BiSbSe3 in #31, substitutional Pb on the Bi site (5-fold site), 1 in 8 / TASK / computed max. energy gap near EF 1.351 eV / computed HOMO-LUMO energy gap ΔEHL 0.000 eV
VO in #166, (11-20) slab, 6.6 Å film / HSE06 / computed band gap 0.0 eV
ScPd6PbGe in P-6 / PET-OMAD-S (machine-learned potential) / formation energy -0.5 eV atom⁻¹
NiCuF6 in R-3, (11-20) surface, 12.2 Å film / r2SCAN (remark: doubtful: the cells may be in different spin or electronic states, so their differences needn't come from the stated change) / surface energy 0.8 J/m^2